formula, system, theory, remark, valence band maximum below the vacuum level [eV]
Bi2Se3, sheet, WC, -, 5.99
BiCl3, sheet, PW91, -, 7.84
ScTeCl, "sheet, +1% uniaxial strain along a shortest lattice vector", PBEsol, -, 6.95
SnSSe, sheet, rSCAN, doubtful, 6.76
PtSe2, "sheet, +1.5% biaxial strain in its plane", r2SCAN, -, 6.01
ScSb3SeTe5, sheet, LDA, doubtful, 5.41
MgZnCl4, sheet, HSE06, -, 8.94
GeSe, "sheet, +1% biaxial strain in its plane", r2SCAN, doubtful, 5.88
MoS2, "sheet, +0.8% uniaxial strain in its plane, at right angles to a shortest lattice vector", LDA, -, 6.02
MoSe2, "sheet, +1% biaxial strain in its plane", RPBE, -, 5.28
BeAl2S4, sheet, PBEsol, -, 5.17
SnGeSe2, sheet, LDA, -, 4.76
AgBiCl4, sheet, r2SCAN, -, 6.46
HfZrP2I2, sheet, PBEsol, doubtful, 6.43
SnHfS4, "sheet, on the lattice of SnPtS4", PBE, -, 6.47
GaSbSe2Te, sheet, rSCAN, doubtful, 5.55